First-principles data

When monoclinic ordered WS1.5Se0.5 (P2/m) is calculated with rev-vdW-DF2, the mean interlayer distance is 6.304 angstrom.

When monoclinic In6TeSe2S3 (Cm) is calculated with PBE+D3(BJ), the mean interlayer distance is 8.278 angstrom.

We ran PBE+D3(BJ) on monoclinic ordered SnS0.75Se1.25 (Pm) and found that its mean interlayer distance is 5.944 angstrom.

We ran PBE+D3(BJ) on monoclinic InGa5Te5Se (Cm) and found that its mean interlayer distance is 7.333 angstrom.

When monoclinic MoReS2Se2 (Cm) is calculated with PBE+D3(BJ), the mean interlayer distance is 6.168 angstrom.

When monoclinic ordered Hf0.5Ti0.5S2 (C2/c) is calculated with r2SCAN+D3(BJ), the mean interlayer distance is 5.776 angstrom.

We ran PBE+D3(BJ) on monoclinic Hf2ZrSe6 (C2/m) and found that its mean interlayer distance is 6.065 angstrom.

When MoSSe (Cm) is calculated with r2SCAN+D3(BJ), the mean interlayer distance is 6.343 angstrom.

When monoclinic ordered Hf0.5Ti0.5SSe (P2/m) is calculated with r2SCAN+D3(BJ), the mean interlayer distance is 5.986 angstrom.

When monoclinic ordered Bi2S1.5Te1.5 (Cm) is calculated with PBE+D3(BJ), the mean interlayer distance is 9.601 angstrom.

When monoclinic ordered Hf0.5Ti0.5NCl (P21/m) is calculated with PBE+D3(BJ), the mean interlayer distance is 7.910 angstrom.

We ran PBE+D3(BJ) on TiSnS2Se2 (Pm) and found that its mean interlayer distance is 5.728 angstrom.